DFT results

r²SCAN run on pyrite-type magnesium ditelluride finished: electronic permittivity by r2SCAN = 8.76
r²SCAN run on Ir₃YP in P4/nmm, tetragonal finished: magnetic moment = 0.0 μB per atom